DyP$_{5}$ (P2$_{1}$/m), (10$\bar{1}$) surface, terminated by P over DyP$_{2}$, from the bulk band edges
functional: r2SCAN
remark: 4f levels left out
electron affinity: 4.69 eV

ZnWO$_{3}$F$_{2}$ (Cmcm), Tm-for-Zn substitution (TmZn), at the allowed chemical potentials that minimize its formation energy
functional: r2SCAN with HSE06 band edges
remark: further charges may be stable
formation energy E$_{f}$ of the defect with charge +1 for a Fermi level at the top of the valence band: -2.91 eV
formation energy E$_{f}$ of the defect with charge 0 for a Fermi level at the top of the valence band: 1.48 eV

AuAsO$_{4}$ (C2/c), O vacancy (VO), 8f position, fractional coordinates 0.18, 0.09, 0.78, with the compound's decomposition products as reservoirs
functional: r2SCAN with HSE06 band edges
remark: further charges may be stable
formation energy E$_{f}$ of the defect with charge +1 for a Fermi level at the top of the valence band: 1.51 eV
formation energy E$_{f}$ of the defect with charge 0 for a Fermi level at the top of the valence band: 1.27 eV
formation energy E$_{f}$ of the defect with charge -1 for a Fermi level at the top of the valence band: 4.39 eV

CdIn4As4Se (R3m), Y on Cd's site
functional: r2SCAN+rVV10 with HSE06 band edges
trap level E$_{t}$ − E$_{v}$ (0/1+): 0.43 eV
donor ionization energy (0/1+): 0.01 eV

YP$_{5}$O$_{14}$ (C2/c), Cl-for-O substitution (ClO), 8f position, fractional coordinates 0.08, 0.07, 0.09, synthesis conditions most favouring the defect
functional: r2SCAN with HSE06 band edges
formation energy E$_{f}$ of the defect with charge +1 for a Fermi level at the top of the valence band: -2.00 eV
formation energy E$_{f}$ of the defect with charge 0 for a Fermi level at the top of the valence band: 2.54 eV
formation energy E$_{f}$ of the defect with charge -1 for a Fermi level at the top of the valence band: 6.17 eV

K$_{3}$Os(SO$_{2}$)(CN)$_{4}$·H$_{2}$O (P$\bar{1}$), (100) surface, terminated by a half-occupied layer of K over H, from the bulk band edges
functional: HSE06
electron affinity: 1.69 eV

Fe6CoSi (P4/mmm), (101) surface, ending in 2 Fe over 2 Fe and CoSi and, on the other side, ending in 2 Fe over CoSi
functional: r2SCAN
average surface energy: 2.61 J/m^2
average isotropic surface stress (positive = tensile): 1.5 N/m

La$_{3}$Nb$_{8}$O$_{24}$ (C2/m), (20$\bar{1}$) surface, terminated by a half-occupied layer of La$_{2}$O$_{2}$ over 2 O
functional: r2SCAN
workfunction: 3.30 eV

spinel CoRh$_{2}$O$_{4}$
functional: r2SCAN+U
net magnetic moment μ: 0.00 μB per atom

RbYS$_{2}$ (R$\bar{3}$m), H interstitial defect ($\mathrm{H_{i}}$)
functional: DD-RSH-CAM
trap level E$_{t}$ − E$_{v}$ (1-/1+): 2.70 eV
trap depth E$_{c}$ − E$_{t}$ (1-/1+): 1.37 eV

NbRhPt$_{4}$ (Cmmm), (110) surface, terminated by a half-occupied layer of Rh over Pt
functional: r2SCAN
Rh surface-atom displacement along the outward normal, referenced to the slab center: -0.25 angstrom

Mg$_{13}$Co (C2/m), (001) surface, terminated by a half-occupied layer of Mg over Mg and 2 Mg
functional: r2SCAN
surface energy per unit area: 0.88 J/m^2

Sr6IrPd (C2/m)
functional: r2SCAN+rVV10
DOS at the Fermi level (SOC included): 0.56 per eV per atom

SrIn$_{2}$Se$_{4}$ (Fddd), F-for-Se substitution (FSe), 32h site at (0.01, 0.0, 0.16)
functional: r2SCAN+rVV10 with HSE06 band edges
N$_{unpaired}$ (q = +1): 0.00
N$_{unpaired}$ (q = 0): 1
N$_{unpaired}$ (q = -1): 0.00

bcc Rb, (100) surface, terminated by Rb over Rb
functional: r2SCAN
workfunction: 2.03 eV
experiment: Rb (Im-3m): work function 2.1 eV (photoelectric, photocathode table)

antiperovskite Sr$_{3}$GeO (Pnma), N-for-Ge substitution (NGe), at the allowed chemical potentials that minimize its formation energy
functional: r2SCAN+rVV10 with HSE06 band edges
formation energy E$_{f}$ of the defect with charge +1 for a Fermi level at the top of the valence band: 1.64 eV
formation energy E$_{f}$ of the defect with charge 0 for a Fermi level at the top of the valence band: 2.00 eV
formation energy E$_{f}$ of the defect with charge -1 for a Fermi level at the top of the valence band: 2.76 eV

KAl$_{2}$Br$_{7}$ (P2$_{1}$/c), (10$\bar{1}$) surface, terminated by a half-occupied layer of Br over Br, a half-occupied layer of Br and AlBr, from the bulk band edges
functional: r2SCAN+rVV10
ionization potential (IP): 7.62 eV

pyrite-type RuS$_{2}$, F-for-S substitution (FS), at the allowed chemical potentials that minimize its formation energy
functional: r2SCAN with HSE06 band edges
formation energy with the Fermi level at midgap: 0.73 eV

CaPdSi (P2$_{1}$/c), dilute C-for-Si substitution (CSi)
functional: r2SCAN
solution energy at the solubility limit: 2.60 eV
solute relaxation volume: -3.7 Å³ per solute atom

GePTe (Pnna)
functional: HSE06
theoretical E$_{g}$ (monolayer): 2.03 eV

MnAl2Se3S (P1), (001) surface, ending in half a plane of Al over SeS, from the bulk band edges
functional: HSE06
ionization potential (IP): 7.83 eV

V$_{7}$S$_{8}$ (P$\bar{1}$), (110) surface, terminated by a half-occupied layer of V over 2 S, V, VS$_{2}$ and 2 V
functional: r2SCAN
average surface energy: 0.91 J/m^2
average isotropic surface stress (positive = tensile): 0.9 N/m

EuPt4In (F-43m), (110) surface, ending in half a plane of Pt over EuPt2In
functional: r2SCAN
surface energy per unit area: 1.29 J/m^2

Ba$_{3}$(AsO$_{4}$)$_{2}$ (R$\bar{3}$m), (10$\bar{1}$1) surface, terminated by a half-occupied layer of Ba over Ba and O, from the bulk band edges
functional: r2SCAN
ionization potential (IP): 4.81 eV